DFT results

Compound	Symmetry	Functional	Calculated electronic band gap [eV]
tetragonal SrAl2Te4	P4/nbm	HSE06 hybrid DFT	2.19